substitutional Se on the S site in a freestanding puckered SnS monolayer by rev-vdW-DF2 (remark: an unsure charge correction; such values missed their lab check) => transition level above valence band (+2/0) -0.36 eV, transition level below conduction band (+2/0) 1.87 eV, transition level relative to the vacuum level (+2/0) -5.15 eV
NH2 adsorbed on fluorinated anatase TiO2(001), with 4.7 terminal F per nm², coverage 0.78 per nm², intact by rev-vdW-DF2//r2SCAN+rVV10 (remark: not checked against measurements; the real surface's reconstruction is left out) => adsorption energy (negative if bound) -0.96 eV
Si-Si bond scission by HF(aq) in Si(OH)$_3$-Si(GeH$_3$)$_3$ (a molecular model of SiGe), associative attack at 1 molar etchant, with 3 more water molecules included explicitly by PBE0-D3(BJ)/SMD//B3LYP-D4 (remark: this method missed its lab check; the change with temperature is unreliable) => log10 of the Eyring rate per bond in s⁻¹ (80 °C, 1 mol/L of etchant) 2.7
α-cristobalite SiO2(101) with 4.9 single silanols per nm², band of the Si-O stretch of OH bonded to Si (2 modes per cell) at the reacting site before the step O-Ru(EtCp)* + N2H4 → O-Ru(NHNH2)* + EtCpH (earlier: Ru(EtCp)(dmpd) binds at O-H and loses dmpd as Hdmpd; dmpd = 2,4-dimethylpentadienyl), 1.6 nm² cell by rev-vdW-DF2 (remark: not checked against measurements) => infrared intensity (per cell, field normal to the surface) 100 km/mol
amorphous In-Ga-Zn oxide (In:Ga:Zn = 1:2:1), O atom (neighbours Ga at 1.85 Å (which has 4 O), In at 2.01 Å (5 O), In at 2.09 Å (5 O)), defect-free, quenched sample 5, 1 eV broadening, energy scale calibrated to ZnO's measured peak by LAK with a full core hole on r2SCAN geometries (remark: such values missed their lab check; a learned potential made the glass) => onset of the O K-edge absorption (where the cross-section reaches 0.25 Mb) 532.03 eV, centroid of the O K-edge absorption (over 528 to 548 eV) 538.87 eV, peak energy of the O K-edge absorption (1st of 3 peaks) 534.4 eV, peak energy of the O K-edge absorption (2nd of 3 peaks) 537.3 eV, peak energy of the O K-edge absorption (3rd of 3 peaks) 543.6 eV
molybdenum (Im$\bar{3}$m), randomly distributed F_Mo substitutional defects, c = 6.0/100 per lattice site by PBEsol (remark: many defects may have changed form on relaxing) => shortest distance from F to the nearest F 2.18 Å, shortest distance from F to the nearest Mo 2.04 Å, shortest distance from Mo to the nearest Mo 2.46 Å
amorphous Al$_2$O$_3$ on an amorphous InGaZnO$_4$ substrate, O atom (bonded to 1 H at 1.00 Å, 1 Ga at 1.90 Å and 1 Zn at 1.95 Å; bonded to the added H; 1.5 Å into the amorphous InGaZnO4 from the interface) at an O vacancy with added 2 H (charge +2; 1.7 Å into the amorphous InGaZnO4 from the interface) in a stack by HSE06 (remark: one small model of the interface) => intrinsic-atomic-orbital (IAO) charge of O (ground state) -0.85 e
solid Ga2(C4H11OSi)2(CH2SiMe3)4 (C4H11OSi has SMILES C[Si](C)(C)C[O-], CH2SiMe3 has SMILES C[Si](C)(C)[CH2-]), crystalline molecular solid, P$\bar{1}$ symmetry, primitive-cell Z = 2 by rev-vdW-DF2 => density 1.172 g/cm³, lowest optical phonon wavenumber at Γ 21 cm-1
SiH$_3$N(CH$_3$)$_2$/CoSi(100) (Co/Si termination, Cp precoverage 1.9 nm⁻²), 1.56 nm² surface supercell by rev-vdW-DF2 (remark: it may split as it lands) => net Bader charge on the adsorbate -0.17 e, work function change on adsorption -0.32 eV, highest harmonic wavenumber of the adsorbate 3036 cm-1
hexagonal lanthanum sesquioxide, substitutional Y on the La site, charge +1, spin 1/2, about C1 symmetry, nucleus: La with 7 O at 2.32 to 2.80 Å, 2.8 Å from the atom with the most spin by HSE06 (remark: the isotropic part lacks core polarization) => principal ¹³⁹La hyperfine value (smallest in size) -16.3 MHz, principal ¹³⁹La hyperfine value (middle in size) -18.5 MHz, principal ¹³⁹La hyperfine value (largest in size) -19.3 MHz
Si0.5Ge0.5(100)-(2×1), with one H on each dimer atom, band of the antisymmetric N-C stretch of CH3 bonded to N (3 modes per cell) at the reacting site after the step Si-H* + Hf(NMe2)4 → Si-Hf(NMe2)3* + HNMe2, 1.2 nm² cell by PBEsol (remark: one random arrangement of the alloy; the product may have lower forms) => mean length of the stretching bonds 1.443 Å
monoclinic hafnium(IV) oxide (P2$_1$/c), Ba–vacancy complex (Ba$_{Hf}$–V$_{O}$), lowest-energy configuration for each charge state by HSE06 (remark: not checked against measurements) => transition level above valence band (-1/-2) 5.16 eV, pressure coefficient of the transition level's height above the valence band (-1/-2) 17 meV/GPa, pressure coefficient of the transition level's depth below the conduction band (-1/-2) -16 meV/GPa
wet-etch step in which aqueous OH⁻ breaks the Ge-Si bond of the SiGe cluster model GeH$_2$F-SiH$_3$, associative attack at 1 molar etchant, with 3 more water molecules included explicitly by DLPNO-CCSD(T)/CBS//B3LYP-D4 plus ωB97M-V/SMD solvation (remark: this method missed its lab check; ωB97M-V's barriers for Ge and SiGe are far above those from measured etch rates) => Gibbs energy barrier at 25 °C (largest rise from the reactants or any minimum reached first) 101.9 kJ/mol, log10 of the Eyring rate per bond in s⁻¹ (25 °C, 1 mol/L of etchant) -5.1
otherwise hydrogen-terminated Si(001) 2x1 surface, reaction P(SiH3)3(g) → P(SiH3)2* + SiH3* (dissociative adsorption) at neighbouring atoms of two dimers in one row (bare Si and bare Si), surface cell area 2.36 nm² by ωB97M-V//r2SCAN+rVV10 (remark: r2SCAN+rVV10 missed its lab check on barriers; a lower path may exist) => activation barrier (from the adsorbed state) 0.22 eV, transition-state energy (relative to the separated reactants) -1.61 eV, reverse barrier 1.64 eV
monoclinic zirconium(IV) oxide, substitutional Au on the Zr site, in the q = -3 charge state by r2SCAN => Bader charge of Zr (one atom 3.8 Å from the defect's centre) 2.66 e, Bader charge of O (one atom 3.9 Å from the defect's centre) -1.37 e, Bader charge of Zr (one atom 4.0 Å from the defect's centre) 2.66 e
amorphous phase of In-Ga-Zn-O with 3:2:1 cation stoichiometry, O atom (neighbours In at 2.02 Å (which has 4 O), In at 2.09 Å (5 O), In at 2.16 Å (5 O); 2.61 Å from the defect) at an O vacancy (charge 0; the missing O was bonded to 1 In, 1 Ga and 1 Zn; nearest metals Zn at 1.6 Å, Ga at 1.6 Å, In at 2.2 Å, Ga at 3.2 Å and Ga at 3.7 Å) by r2SCAN (remark: such values missed their lab check; a learned potential made the glass) => quadrupole coupling C_Q of ¹⁷O 4.91 MHz, field-gradient asymmetry η 0.43
interstitial O near the interface of SiO2 on Si(110), 3.2 Å into the amorphous SiO2 from interface 1, bonded to 2 Si at charge 0, bonded to 1 H + 1 Si at charge -2, Fermi level at the VBM of Si, against O2 molecules by r2SCAN (remark: one site in one model; not checked against measurements) => formation energy (charge 0) -2.42 eV
AlHF$_2$* on Al-terminated Ni$_2$Al$_3$(10$\bar{1}$1) by RPBE//rev-vdW-DF2 (remark: the same calculation in rev-vdW-DF2 missed its lab check on binding energies) => harmonic free energy of adsorption at 10 Pa (200 °C) -0.51 eV, harmonic free energy of adsorption at 10 Pa (300 °C) -0.24 eV, harmonic free energy of adsorption at 10 Pa (400 °C) 0.02 eV
LaCl3(10-10), reaction LaI3* → La vacancy + LaI3(g) at a top La atom (originally bonded to 8 Cl), 1.96 nm² cell by RPBE//r2SCAN+rVV10 (remark: not checked against measurements; a state may be metastable) => desorption energy of the etch product 1.96 eV
fluorinated α-Al2O3(0001), with 15.3 F per nm², ligand transfer F* + SiH2Cl2 → Cl* + SiH2FCl, which hands Cl to a top Al atom (originally bonded to 3 O and 3 F), 1.37 nm² cell by transition-state theory on ωB97M-V//r2SCAN+rVV10 (remark: r2SCAN+rVV10 missed its lab check on barriers; a surface atom is also pulled from its site) => log10 of the rate of crossing the barrier in s⁻¹ (from the gas at 1 Torr, per free site, 150 °C) -31.3, log10 of the rate of crossing the barrier in s⁻¹ (from the gas at 1 Torr, per free site, 250 °C) -25.0, log10 of the rate of crossing the barrier in s⁻¹ (from the gas at 1 Torr, per free site, 350 °C) -20.7, log10 of the rate constant of crossing the barrier in s⁻¹ (from the adsorbed state, 150 °C) -23.3, log10 of the rate constant of crossing the barrier in s⁻¹ (from the adsorbed state, 250 °C) -16.6, log10 of the rate constant of crossing the barrier in s⁻¹ (from the adsorbed state, 350 °C) -12.0
α-quartz GeO2 (P3121), N on O's site next to interstitial H, charge 0, C1 symmetry by HSE06 at r2SCAN's lattice => distance H···O (to the nearest acceptor that the defect's H faces) 2.249 Å, bond length N-H (at the defect) 1.018 Å
In-Zn-O in the amorphous phase (In:Zn at. ratio 1:2), O atom (bonded to 1 In and 3 Zn at 1.99 to 2.23 Å), quenched structure 7, no defects by HSE06 on r2SCAN geometries (remark: such values missed their lab check; a learned potential made the glass) => quadrupole coupling C_Q of ¹⁷O 2.02 MHz
silicon vacancy close to the interface between a SiO$_2$ overlayer and 4H-SiC(1$\bar{1}$00), at a depth of 1.9 Å in the 4H-SiC from interface 1, site bound to 4 C by HISS (remark: one site in one model; one charge is only metastable; the same calculation in HSE06 missed its lab check) => transition level above valence band of 4H-SiC (-3/-4) 4.17 eV
rhodium aluminide (Pm$\bar{3}$m), substitutional Re on the Al site by optB86b-vdW on r2SCAN geometries (remark: not checked against measurements) => solution energy (against bulk Re and bulk Al) 4.29 eV